the reactant complex of the gas-phase ligand exchange WH2Cp2 + Al(CH3)3 → WH(CH3)Cp2 + AlH(CH3)2 (singlet spin state) was studied in ωB97X-D3(BJ), where its d(Al–H) for the bond formed by the reaction equals 1.95 Å and its Mayer bond order (MBO) of the Al–H bond created during the reaction equals 0.15.

an isolated pair of neutral Ru and Rh atoms (lowest electronic state found, spin-unrestricted) was studied in scalar-relativistic MP2 (remark: less sure, as one determinant describes the pair poorly; unlike r2SCAN's), where its number of unpaired electrons (n_α − n_β) at r = 1.8 Å equals 1.

Within TASK on r2SCAN geometries, GaAs (F-43m) with Se on 3.7% of the As sites (8.1×10²⁰ cm⁻³) (periodic array of neutral dopants, at the undoped r2SCAN lattice, no spin-orbit coupling) (remark: not checked against measurements; the sampled k-points may miss some valleys) is found to have an E_F − E_C (undoped host with the same number of electrons in jellium) of 0.686 eV.

Within HSE06 ΔSCF, an O atom (bonded to 2 Si at 1.59 to 1.64 Å with an angle of 155°; 2.7 Å from the defect's centre; 0.3 Å into the amorphous SiO2 from the interface) at an O vacancy with added N (charge -1; 0.1 Å into the Si0.5Ge0.5 from the interface) in a stack of SiO₂ on Si₀.₅Ge₀.₅(001) pseudomorphic to Si (remark: atoms' shifts narrowly missed their lab check; one small model of the interface; the alloy is an ordered stand-in; includes a wider rearrangement of the stack; atoms move off their sites) is found to have an O 1s chemical shift relative to the same atom in the absence of the defect of -0.79 eV.

Within rev-vdW-DF2//r2SCAN+rVV10, the etch step HBr(g) → Br (on 1 Hf) + H (on 1 O) (HBr splitting its H-Br bond, starting over Hf and O) on clean a-HfO₂ (surface unit cell of 1.19 nm²) (remark: not checked against measurements; one patch of a glass that a learned potential made) is found to have an energy of adsorption before the reaction step (negative if bound) of -0.35 eV and a ΔE from the separated reactants to the product of -1.96 eV.

Within LC-ωPBE-D3(BJ)/SMD//B3LYP-D4, Si-Si scission by HF₂⁻(aq) (Si model cluster: Si(SiH₃)₂F-SiH₃) (associative alternative to the lowest reaction path identified, at 1 M etchant with 3 more explicit waters) (remark: this method missed its lab check; rough, as a constrained structure stands in for a saddle) is found to have a Gibbs energy of activation at 25 °C taken as the largest increase from the reactants or any preceding minimum of 97.8 kJ/mol.

RuO₂(ads) → RuO(ads) + O(ads) on the Ru(10-11) surface was studied in optB88-vdW//rev-vdW-DF2 (remark: the same calculation in rev-vdW-DF2 missed its lab check), where its reaction barrier measured from the adsorbed reactant equals 0.69 eV and its E_TS relative to the gas-phase reactant equals -5.43 eV.

Si-site B in 4H-silicon carbide (4H polytype, charge 0, spin 1/2, on the hexagonal site of Si, about Cs symmetry, nucleus: Si with 4 C at 1.86 to 1.89 Å, 1.86 Å from the atom with the most spin, mean of 2 alike) was studied in DD-PBE0 on HSE06 geometries (remark: the isotropic part lacks core polarization), where its ²⁹Si isotropic hf coupling (A_xx + A_yy + A_zz)/3 equals 24.5 MHz and its ²⁹Si anisotropic HFCC A_aniso (A∥ = A_iso + 2A_aniso) equals 0.58 MHz.

Within rev-vdW-DF2, CH₂NH(ads) → CHNH(ads) + H(ads) on Si-terminated C54-phase TiSi₂(111) (remark: not checked against measurements) is found to have a surface reaction energy ΔE, each adsorbate in its own cell of 0.11 eV.

a 6-atom Mo nanocluster on the (101) face of α-cristobalite SiO₂ carrying 2.4 Me3SiO groups/nm² and 2.4 OH groups/nm² was studied in r2SCAN+rVV10 (remark: this method missed its lab check; reactions weren't searched for, so a lower one may exist), where its ΔE (surface-bond-breaking vs lowest-energy intact configuration) equals -1.94 eV.

Within scalar-relativistic CCSD(T), an isolated system of one neutral yttrium atom and one neutral bismuth atom (pair energy minus the sum of the isolated-atom energies, lowest state found) (remark: not checked against measurements) is found to have an interatomic potential at 0.5 Å of 3783.1 eV, an interatomic potential at 0.6 Å of 2094.3 eV, an interatomic potential at 0.7 Å of 1238.8 eV, an interatomic potential at 0.8 Å of 751.3 eV, an interatomic potential at 0.9 Å of 466.9 eV and an interatomic potential at 1 Å of 300.1 eV.

HfCl4 adsorbed on a full inhibitor layer of butanal (bound by butanal + H* → C4H9O*; 3.0 per nm²) on hydroxylated monoclinic ZrO2(-111), with 4.5 bridging OH per nm² (1.33 nm² cell) was studied in transition-state theory on ωB97M-V//r2SCAN+rVV10 (remark: not checked against measurements; with estimated vibrations), where its Arrhenius activation energy of molecular desorption at 250 °C equals 1.81 eV, its log10[k_des,mol (s⁻¹)] at 150 °C equals -3.3, its log10[k_des,mol (s⁻¹)] at 250 °C equals 0.9 and its log10[k_des,mol (s⁻¹)] at 350 °C equals 3.7.

the association complex formed by AlH(CH₃)₂ and AlI₃ in the gas phase before they exchange ligands to yield AlH(CH₃)I and Al(CH₃)I₂ (singlet spin state) was studied in ωB97X-D3(BJ), where its entropy with respect to the infinitely separated reactants (298 K, 1 bar) equals -171.2 J/(mol K), its r(Al–Al) for the extra bond between the two reactant fragments equals 2.84 Å, its Mayer bond order (MBO) of the additional Al···Al interaction between the reactants equals 0.20, its d(H–Al) of the additional bond between the reactants equals 1.67 Å, its Mayer bond order (MBO) of the additional H–Al bond linking the reactants equals 0.53 and its Hirshfeld fragment charge (first reactant) equals 0.01 e.

Rh_6 cluster adsorbed on Ag(111) (most stable 3D or vertical isomer) was studied in r2SCAN+rVV10 (remark: the program warned about an electronic state), where its minimum intra-cluster Rh-Rh bond length equals 2.45 Å, its min. distance to a surface silver atom equals 2.62 Å, its total Bader charge of the cluster equals -0.19 e, its net Hirshfeld spin moment of the cluster equals 7.2 Bohr magnetons and its adhesion energy relative to the free cluster frozen in its supported geometry (positive = bound) equals 8.70 eV.

interstitial hydrogen in amorphous gallium zinc oxide (Ga:Zn = 1:1) (162-atom supercell, sample 3, E_F at the CBM, referenced to ½H₂) was studied in hybrid DFT (HSE06) (remark: a learned potential made the glass; not checked against measurements), where its defect formation energy at the lowest-energy site, q = +1 equals -0.52 eV and its minimum formation energy across sites in the -1 charge state, excluding non-hydride configurations at -1 equals -0.39 eV.

C segregant at the Ta-terminated Cu(111)/WC-type TaN(0001) coincidence interface (solute at its lowest-energy site, one per 0.66 nm², with TaN strained -0.6% and -0.6% to fit a 4:3 surface-cell match at 30° rotation) was studied in DFT (r2SCAN) (remark: an idealized interface, with no sites tried inside the TaN; the two sides sheared, so it depends on the coverage), where its nearest Cu neighbor distance of the C solute equals 1.89 Å, its nearest Ta neighbor distance of the C solute equals 2.07 Å, its Bader charge of the carbon solute equals -1.46 e and its Voronoi volume V_V of solute C equals 8.8 Å3.

Within r2SCAN + dilute-defect thermodynamics, a native Ni interstitial in orthorhombic Al₃Ni (Pnma, No. 62) (in an interstitial hole (non-split), lowest formation energy among the sites found) (remark: not checked against measurements) is found to have an E_f^eff (300 °C, stoichiometric) of 1.17 eV, an Arrhenius formation energy at 300 °C in Al-rich material (0.2 at.% excess Al) of 2.29 eV and an Arrhenius formation energy at 300 °C in Ni-rich material (0.2 at.% excess Ni) of 0.33 eV.

A pair made of interstitial Cl and a lattice vacancy in diamond cubic silicon (spin magnetic moments of 1 and 0 μB in charge states +2 and +1, respectively) was studied in DD-r2SCAN (remark: may be a broken-symmetry spin state; such values missed their lab check), where its FWHM at 0 K of the luminescence from electron capture by a centre of charge +2 equals 0.08 eV.

gaseous HfBr(NMe2)⁺ (doublet, cation of: bromo(dimethylamido)hafnium) was studied in ωB97X-D3(BJ), where its Hf partial atomic charge (Hirshfeld) equals 0.91 e, its Br partial atomic charge (Hirshfeld) equals -0.03 e, its dimethylamido ligand charge (Hirshfeld) equals 0.12 e, its Hirshfeld ρ_s(Hf) equals 0.96, its Hirshfeld ρ_s(Br) equals 0.02 and its sum of Hirshfeld atomic spin populations over the dimethylamido ligand equals 0.02.

Within LDA on r2SCAN geometries, glide on (111) with slip vector 1/6[11-2] in cubic AlAs (aluminum arsenide) (F-43m, No. 216) (glide set, p-type, free carriers 10×10²⁰ /cm³) (remark: not checked against measurements) is found to have an unstable SFE with out-of-plane relaxation only of 1025 mJ/m² and a GSFE at full slip (normal relaxation only) of 16.2 mJ/m².

Within DFT (r2SCAN), an O atom (bonded to 1 In, 2 Ga and 1 Zn at 1.92 to 2.15 Å) in a-InGaZnO₄ (cooling rate 270 K/ps) (undefected host, quenched structure no. 4) (remark: such values missed their lab check; a learned potential made the glass) is found to have a nuclear quadrupole coupling constant C_Q of ¹⁷O of -1.33 MHz and a quadrupolar asymmetry of 0.55.

the second intermediate in the aqueous cleavage of the Si-N bond of Si(NH2)2F-NHSiH3 (a cluster model of silicon nitride) by H3PO4 with H3O⁺ (3 further explicit waters, etchant at 1 mol/L, its parts already together, associative path; at this point: adduct) was studied in ωB97M-V/SMD//B3LYP-D4, where its Wiberg bond order between the central Si and the leaving N equals 0.83, its charge of the central Si in Knizia's intrinsic atomic orbital scheme equals 1.85 e, its leaving-nitrogen IAO charge equals -1.19 e and its Wiberg bond index of the newly formed Si–O bond equals 0.62.

amorphous In-Ga-Zn-O (In:Ga:Zn = 2:3:1) was studied in DFT (r2SCAN) (remark: a learned potential made the glass), where its ⟨CN⟩ of O equals 3.34.

Within PBE0-D3(BJ)//ωB97X-D3(BJ), the gas-phase reaction e + OsOF₄ → OsF₄ + O⁺ + 2e (remark: not checked against measurements; a ground state's spin is unsure) is found to have a 0 K thermochemical limit for the reaction of 18.42 eV.